Computed values

gaseous SH(NEt2) (name: (diethylamido)hydridosulfur) was studied in ωB97X-D3(BJ), where its q_Hirshfeld(S) equals 0.00 e, its charge from Hirshfeld population analysis on the lone H bound to the central S equals 0.04 e and its q_Hirshfeld(NEt2) equals -0.04 e.
Within ωB97X-D3(BJ), gaseous SF2Br⁻ (singlet, anion of: bromodifluorosulfur) is found to have a q_Hirshfeld(S) of 0.05 e, a min. signed Hirshfeld charge on one F atom of -0.28 e, a most positive F net atomic charge by Hirshfeld partitioning of -0.16 e and a q_Hirshfeld(Br) of -0.61 e.
gaseous SBr2⁻ (doublet, anion of: sulfur dibromide) was studied in ωB97X-D3(BJ), where its q_Hirshfeld(S) equals -0.22 e, its min. signed Hirshfeld charge on one Br atom equals -0.40 e, its most positive Br net atomic charge by Hirshfeld partitioning equals -0.39 e, its integrated spin density on the S atom (Hirshfeld partitioning) equals 0.60 and its Hirshfeld spin on each Br equals 0.20.
Within ωB97X-D3(BJ), gaseous SFBr⁺ (doublet, cation of: bromofluorosulfur) is found to have a q_Hirshfeld(S) of 0.57 e, a q_Hirshfeld(F) of 0.03 e, a q_Hirshfeld(Br) of 0.39 e, an integrated spin density on the S atom (Hirshfeld partitioning) of 0.62, an integrated spin density on the F atom (Hirshfeld partitioning) of 0.10 and an integrated spin density on the Br atom (Hirshfeld partitioning) of 0.28.